DFT results

At the DFT-r2SCAN level, an O atom (bonded to 2 Ga and 1 Zn; 2.75 Å from the defect) (the lower in shift of 2 such) at an O vacancy (charge 0; the missing O was bonded to 3 Ga; nearest metals Ga at 1.4 Å, Ga at 1.6 Å, Ga at 2.0 Å, Zn at 3.4 Å and Ga at 3.5 Å) in amorphous Ga-Zn oxide (Ga:Zn = 2:1) (remark: not checked against measurements; a learned potential made the glass; with the core hole its sign may differ) shows an O 1s BE shift (initial state only) vs. mean O BE of the defect-free film of -0.42 eV and an initial-state O 1s core-level binding energy shift relative to the same atom in the defect-free structure of -0.13 eV.
According to DFT-r2SCAN, an O atom (bonded to 1 In and 3 Zn; 2.85 Å from the defect) at interstitial H (charge +1; as a hydroxyl; nearest metals Zn at 2.4 Å, Zn at 2.4 Å, Zn at 2.5 Å, Zn at 2.6 Å and In at 2.8 Å) in amorphous ternary oxide containing indium and zinc in a mole ratio of 1 to 2 (remark: not checked against measurements; a learned potential made the glass; without the cell's charged background, about 0.2 eV higher per unit of positive charge; with the core hole its sign may differ) has an O 1s BE shift (initial state only) vs. mean O BE of the defect-free film of -0.07 eV and an initial-state O 1s core-level binding energy shift relative to the same atom in the defect-free structure of 0.26 eV.
At the DFT-r2SCAN level, an O atom (bonded to 3 In and 1 Ga; 2.69 Å from the defect) at an O vacancy with one H 2.3 Å away (charge -1; as H on metal; the missing O was bonded to 1 In and 2 Ga; the metals nearest to the vacant site are Ga at 1.7 Å, In at 1.7 Å, Ga at 2.2 Å, Zn at 3.2 Å and In at 3.2 Å) in amorphous oxide with a metal composition of In:Ga:Zn = 2:1:1 (remark: not checked against measurements; a learned potential made the glass; it may ionize in a larger cell; metals trap two of the electrons, and in HSE06 such forms are almost never as stable as charge +1; without the cell's charged background, about 0.2 eV higher per unit of positive charge; with the core hole its sign may differ) shows an O 1s BE shift (initial state only) vs. mean O BE of the defect-free film of 0.42 eV and an initial-state O 1s core-level binding energy shift relative to the same atom in the defect-free structure of 0.24 eV.
According to DFT-r2SCAN, an O atom (bonded to 3 Ga; 3.53 Å from the defect) at interstitial H (charge -1; as a hydroxyl; nearest metals Ga at 2.5 Å, Ga at 2.5 Å, Ga at 2.7 Å, Ga at 2.9 Å and Ga at 3.1 Å) in Ga₂O₃ with an amorphous structure (remark: not checked against measurements; a learned potential made the glass; metals trap two of the electrons; without the cell's charged background, about 0.2 eV higher per unit of positive charge; with the core hole its sign may differ) has an O 1s BE shift (initial state only) vs. mean O BE of the defect-free film of 0.70 eV and an initial-state O 1s core-level binding energy shift relative to the same atom in the defect-free structure of 0.28 eV.
At the DFT-r2SCAN level, an O atom (bonded to 2 In and 1 Ga; 3.14 Å from the defect) at interstitial H (charge +1; as a hydroxyl; nearest metals In at 2.5 Å, In at 2.7 Å, In at 2.8 Å, Zn at 2.9 Å and Zn at 3.1 Å) in amorphous oxide with a metal composition of In:Ga:Zn = 2:1:3 (remark: not checked against measurements; a learned potential made the glass; without the cell's charged background, about 0.2 eV higher per unit of positive charge; with the core hole its sign may differ) shows an O 1s BE shift (initial state only) vs. mean O BE of the defect-free film of 0.12 eV and an initial-state O 1s core-level binding energy shift relative to the same atom in the defect-free structure of 0.02 eV.
According to DFT-r2SCAN, an O atom (bonded to 3 In; 3.25 Å from the defect) at interstitial H (charge -1; as H on metal; nearest metals Zn at 1.6 Å, Zn at 1.6 Å, In at 2.9 Å, In at 2.9 Å and In at 3.2 Å) in amorphous ternary oxide containing indium and zinc in a mole ratio of 1 to 1 (remark: not checked against measurements; a learned potential made the glass; usually not the lowest form at this charge; includes a lasting rearrangement of the glass; without the cell's charged background, about 0.2 eV higher per unit of positive charge; with the core hole its sign may differ) has an O 1s BE shift (initial state only) vs. mean O BE of the defect-free film of -0.16 eV and an initial-state O 1s core-level binding energy shift relative to the same atom in the defect-free structure of -0.04 eV.
According to DFT-r2SCAN, an O atom (bonded to 3 Ga; 2.77 Å from the defect) at an O vacancy holding one H (charge -1; as H on metal; the missing O was bonded to 3 Ga and 1 Zn; nearest metals Ga at 1.6 Å, Ga at 1.7 Å, Ga at 2.3 Å, Zn at 2.6 Å and Ga at 3.4 Å) in amorphous ternary oxide containing gallium and zinc in a mole ratio of 5 to 1 (remark: not checked against measurements; a learned potential made the glass; metals trap two of the electrons; without the cell's charged background, about 0.2 eV higher per unit of positive charge; with the core hole its sign may differ) has an O 1s BE shift (initial state only) vs. mean O BE of the defect-free film of 0.11 eV and an initial-state O 1s core-level binding energy shift relative to the same atom in the defect-free structure of -0.01 eV.
At the DFT-r2SCAN level, an O atom (bonded to 2 In and 1 Ga; 2.92 Å from the defect) at an O vacancy (charge 0; the missing O was bonded to 2 In and 1 Ga; nearest metals In at 1.5 Å, In at 1.8 Å, Ga at 2.2 Å, In at 3.6 Å and Ga at 3.7 Å) in amorphous oxide with a metal composition of In:Ga:Zn = 3:2:1 (remark: not checked against measurements; a learned potential made the glass; the structure isn't a minimum in HSE06; with the core hole its sign may differ) shows an O 1s BE shift (initial state only) vs. mean O BE of the defect-free film of -0.07 eV and an initial-state O 1s core-level binding energy shift relative to the same atom in the defect-free structure of 0.26 eV.
At the DFT-r2SCAN level, an O atom (bonded to 3 In and 1 Zn; 3.98 Å from the defect) at interstitial H (charge -1; as a hydroxyl; nearest metals Zn at 2.3 Å, Zn at 2.6 Å, In at 2.7 Å, In at 2.7 Å and In at 3.0 Å) in amorphous ternary oxide containing indium and zinc in a mole ratio of 5 to 1 (remark: not checked against measurements; a learned potential made the glass; it may ionize in a larger cell; metals trap two of the electrons, and in HSE06 such forms are almost never as stable as charge +1; includes a lasting rearrangement of the glass; without the cell's charged background, about 0.2 eV higher per unit of positive charge; with the core hole its sign may differ) shows an O 1s BE shift (initial state only) vs. mean O BE of the defect-free film of 0.09 eV and an initial-state O 1s core-level binding energy shift relative to the same atom in the defect-free structure of 0.33 eV.
According to DFT-r2SCAN, an O atom (bonded to 2 Ga and 1 Zn; to 2 Ga without the defect; 3.54 Å from the defect) at interstitial H (charge -1; as a hydroxyl; nearest metals Ga at 2.3 Å, Ga at 2.5 Å, Ga at 2.5 Å, Ga at 2.9 Å and In at 3.3 Å) in amorphous oxide with a metal composition of In:Ga:Zn = 1:4:1 (remark: not checked against measurements; a learned potential made the glass; metals trap two of the electrons, and in HSE06 such forms are almost never as stable as charge +1; includes a lasting rearrangement of the glass; without the cell's charged background, about 0.2 eV higher per unit of positive charge; with the core hole its sign may differ) has an O 1s BE shift (initial state only) vs. mean O BE of the defect-free film of -0.47 eV and an initial-state O 1s core-level binding energy shift relative to the same atom in the defect-free structure of 0.00 eV.
According to DFT-r2SCAN, an O atom (bonded to 1 In, 1 Ga and 1 Zn; 3.62 Å from the defect) at an O vacancy holding one H (charge -1; as H on metal; the missing O was bonded to 1 In, 2 Ga and 1 Zn; nearest metals Zn at 1.6 Å, Ga at 2.0 Å, Ga at 2.1 Å, In at 2.5 Å and Ga at 2.9 Å) in amorphous oxide with a metal composition of In:Ga:Zn = 2:3:1 (remark: not checked against measurements; a learned potential made the glass; it may ionize in a larger cell; metals trap two of the electrons, and in HSE06 such forms are almost never as stable as charge +1; without the cell's charged background, about 0.2 eV higher per unit of positive charge; with the core hole its sign may differ) has an O 1s BE shift (initial state only) vs. mean O BE of the defect-free film of 0.13 eV and an initial-state O 1s core-level binding energy shift relative to the same atom in the defect-free structure of 0.14 eV.
At the DFT-r2SCAN level, an O atom (neighbours Zn at 1.95 Å (which has 4 O), In at 2.01 Å (6 O), In at 2.06 Å (6 O); 2.41 Å from the defect) at an O vacancy with one H 3.6 Å away (charge -1; as H on metal; the missing O was bonded to 3 In and 1 Ga; the metals nearest to the vacant site are Zn at 1.5 Å, Ga at 1.6 Å, In at 2.5 Å, Zn at 2.8 Å and Zn at 3.5 Å) in amorphous oxide with a metal composition of In:Ga:Zn = 3:1:2 (remark: not checked against measurements; a learned potential made the glass; it may ionize in a larger cell; metals trap two of the electrons, and in HSE06 such forms are almost never as stable as charge +1; without the cell's charged background, about 0.2 eV higher per unit of positive charge; with the core hole its sign may differ) shows an O 1s BE shift (initial state only) vs. mean O BE of the defect-free film of -0.98 eV and an initial-state O 1s core-level binding energy shift relative to the same atom in the defect-free structure of -0.53 eV.
According to DFT-r2SCAN, an O atom (neighbours Ga at 1.94 Å (which has 3 O), In at 2.13 Å (5 O), In at 2.17 Å (6 O); 2.64 Å from the defect) at an O vacancy holding one H (charge -1; as H on metal; the missing O was bonded to 2 In and 2 Ga; nearest metals Ga at 1.9 Å, In at 2.1 Å, In at 2.2 Å, Ga at 2.3 Å and Ga at 3.6 Å) in amorphous ternary oxide containing indium and gallium in a mole ratio of 1 to 1 (remark: not checked against measurements; a learned potential made the glass; metals trap two of the electrons, and in HSE06 such forms are almost never as stable as charge +1; without the cell's charged background, about 0.2 eV higher per unit of positive charge; with the core hole its sign may differ) has an O 1s BE shift (initial state only) vs. mean O BE of the defect-free film of -0.66 eV and an initial-state O 1s core-level binding energy shift relative to the same atom in the defect-free structure of -1.21 eV.
At the DFT-r2SCAN level, an O atom (neighbours Ga at 1.86 Å (which has 5 O), Ga at 1.98 Å (4 O), In at 2.07 Å (5 O); 2.44 Å from the defect) at interstitial H (charge -1; as H on metal; nearest metals Ga at 1.6 Å, Ga at 2.0 Å, Ga at 2.9 Å, Ga at 3.0 Å and In at 3.1 Å) in amorphous ternary oxide containing indium and gallium in a mole ratio of 1 to 2 (remark: not checked against measurements; a learned potential made the glass; usually not the lowest form at this charge; without the cell's charged background, about 0.2 eV higher per unit of positive charge; with the core hole its sign may differ) shows an O 1s BE shift (initial state only) vs. mean O BE of the defect-free film of -0.35 eV and an initial-state O 1s core-level binding energy shift relative to the same atom in the defect-free structure of -0.65 eV.
At the DFT-r2SCAN level, an O atom (bonded to 2 In and 2 Zn; 2.62 Å from the defect) at an O vacancy with one H 3.5 Å away (charge -1; as H on metal; the missing O was bonded to 3 In and 1 Zn; the metals nearest to the vacant site are In at 1.9 Å, In at 2.2 Å, In at 2.2 Å, In at 2.4 Å and Zn at 2.9 Å) in amorphous oxide with a metal composition of In:Ga:Zn = 4:2:3 (remark: not checked against measurements; a learned potential made the glass; it may ionize in a larger cell; metals trap two of the electrons, and in HSE06 such forms are almost never as stable as charge +1; without the cell's charged background, about 0.2 eV higher per unit of positive charge; with the core hole its sign may differ) shows an O 1s BE shift (initial state only) vs. mean O BE of the defect-free film of 0.07 eV and an initial-state O 1s core-level binding energy shift relative to the same atom in the defect-free structure of -0.19 eV.
At the DFT-r2SCAN level, an O atom (bonded to 1 In, 1 Ga and 1 Zn; 3.37 Å from the defect) at interstitial H (charge +1; as a hydroxyl; nearest metals Zn at 2.3 Å, Zn at 2.4 Å, Zn at 2.8 Å, Zn at 2.9 Å and In at 2.9 Å) in amorphous In-Ga-Zn oxide (In:Ga:Zn = 1:3:6) (remark: not checked against measurements; a learned potential made the glass; without the cell's charged background, about 0.2 eV higher per unit of positive charge; with the core hole its sign may differ) shows an O 1s BE shift (initial state only) vs. mean O BE of the defect-free film of -0.22 eV and an initial-state O 1s core-level binding energy shift relative to the same atom in the defect-free structure of 0.05 eV.
According to DFT-r2SCAN, an O atom (bonded to 2 In and 1 Ga; 2.74 Å from the defect) at an O vacancy holding two H (charge 0; as two H on metals; the missing O was bonded to 1 In and 2 Ga; nearest metals Ga at 1.9 Å, Ga at 2.0 Å, In at 2.5 Å, In at 3.1 Å and In at 3.3 Å) in amorphous ternary oxide containing indium and gallium in a mole ratio of 2 to 1 (remark: not checked against measurements; a learned potential made the glass; with the core hole its sign may differ) has an O 1s BE shift (initial state only) vs. mean O BE of the defect-free film of -0.14 eV and an initial-state O 1s core-level binding energy shift relative to the same atom in the defect-free structure of -0.08 eV.
According to DFT-r2SCAN, an O atom (bonded to 3 In; 2.58 Å from the defect) at an O vacancy holding one H (charge +1; as H on metal; the missing O was bonded to 4 In; nearest metals In at 1.9 Å, In at 2.1 Å, In at 2.4 Å, In at 2.6 Å and In at 3.3 Å) in amorphous ternary oxide containing indium and zinc in a mole ratio of 2 to 1 (remark: not checked against measurements; a learned potential made the glass; without the cell's charged background, about 0.2 eV higher per unit of positive charge; with the core hole its sign may differ) has an O 1s BE shift (initial state only) vs. mean O BE of the defect-free film of -0.46 eV and an initial-state O 1s core-level binding energy shift relative to the same atom in the defect-free structure of 0.17 eV.
At the DFT-r2SCAN level, an O atom (bonded to 3 In and 1 Ga; 3.99 Å from the defect) at interstitial H (charge +1; as a hydroxyl; nearest metals Ga at 2.4 Å, In at 2.6 Å, In at 2.7 Å, In at 3.4 Å and In at 3.6 Å) in amorphous In-Ga oxide (In:Ga = 3:1) (remark: not checked against measurements; a learned potential made the glass; without the cell's charged background, about 0.2 eV higher per unit of positive charge; with the core hole its sign may differ) shows an O 1s BE shift (initial state only) vs. mean O BE of the defect-free film of 0.76 eV and an initial-state O 1s core-level binding energy shift relative to the same atom in the defect-free structure of 0.21 eV.
According to DFT-r2SCAN, an O atom (bonded to 3 In and 1 Zn; 3.85 Å from the defect) at an O vacancy with one H 4.6 Å away (charge +1; as H on metal; the missing O was bonded to 1 In and 3 Zn; the metals nearest to the vacant site are Zn at 1.9 Å, Zn at 2.3 Å, In at 2.6 Å, Zn at 2.9 Å and Ga at 3.2 Å) in amorphous InGaZnO4 (cooled at 270 K/ps) (remark: not checked against measurements; a learned potential made the glass; includes a lasting rearrangement of the glass; without the cell's charged background, about 0.2 eV higher per unit of positive charge; with the core hole its sign may differ) has an O 1s BE shift (initial state only) vs. mean O BE of the defect-free film of -0.21 eV and an initial-state O 1s core-level binding energy shift relative to the same atom in the defect-free structure of -0.64 eV.
At the DFT-r2SCAN level, an O atom (bonded to 2 Ga and 1 Zn; 1.82 Å from the defect) at interstitial H (charge -1; as a hydroxyl; nearest metals Zn at 2.5 Å, Ga at 2.5 Å, Zn at 2.6 Å, Ga at 2.7 Å and Zn at 2.8 Å) in amorphous oxide with a metal composition of In:Ga:Zn = 1:1:2 (remark: not checked against measurements; a learned potential made the glass; metals trap two of the electrons, and in HSE06 such forms are almost never as stable as charge +1; includes a lasting rearrangement of the glass; without the cell's charged background, about 0.2 eV higher per unit of positive charge; with the core hole its sign may differ) shows an O 1s BE shift (initial state only) vs. mean O BE of the defect-free film of 0.05 eV and an initial-state O 1s core-level binding energy shift relative to the same atom in the defect-free structure of 0.22 eV.
According to DFT-r2SCAN, an O atom (neighbours Zn at 1.92 Å (which has 4 O), Zn at 1.93 Å (4 O), Zn at 2.02 Å (3 O), Zn at 2.06 Å (5 O); 3.53 Å from the defect) at an O vacancy (charge 0; the missing O was bonded to 1 Ga and 3 Zn; nearest metals Zn at 1.7 Å, Zn at 1.8 Å, Zn at 1.9 Å, Ga at 3.0 Å and Zn at 3.2 Å) in amorphous ternary oxide containing gallium and zinc in a mole ratio of 1 to 2 (remark: not checked against measurements; a learned potential made the glass; includes a lasting rearrangement of the glass; with the core hole its sign may differ) has an O 1s BE shift (initial state only) vs. mean O BE of the defect-free film of -0.46 eV and an initial-state O 1s core-level binding energy shift relative to the same atom in the defect-free structure of -0.47 eV.
According to DFT-r2SCAN, an O atom (bonded to 1 In, 2 Ga and 1 Zn; 3.63 Å from the defect) at interstitial H (charge +1; as a hydroxyl; nearest metals Ga at 2.5 Å, Ga at 2.5 Å, Zn at 2.9 Å, In at 3.0 Å and In at 4.0 Å) in amorphous oxide with a metal composition of In:Ga:Zn = 1:2:1 (remark: not checked against measurements; a learned potential made the glass; includes a lasting rearrangement of the glass; without the cell's charged background, about 0.2 eV higher per unit of positive charge; with the core hole its sign may differ) has an O 1s BE shift (initial state only) vs. mean O BE of the defect-free film of 0.06 eV and an initial-state O 1s core-level binding energy shift relative to the same atom in the defect-free structure of 0.16 eV.
According to DFT-r2SCAN, an O atom (bonded to 3 In and 1 Zn; 3.99 Å from the defect) at interstitial H (charge -1; as H on metal; nearest metals In at 1.9 Å, In at 2.1 Å, Zn at 2.7 Å, Zn at 2.9 Å and In at 3.1 Å) in amorphous oxide with a metal composition of In:Ga:Zn = 5:1:6 (remark: not checked against measurements; a learned potential made the glass; usually not the lowest form at this charge; without the cell's charged background, about 0.2 eV higher per unit of positive charge; with the core hole its sign may differ) has an O 1s BE shift (initial state only) vs. mean O BE of the defect-free film of -0.69 eV and an initial-state O 1s core-level binding energy shift relative to the same atom in the defect-free structure of -0.03 eV.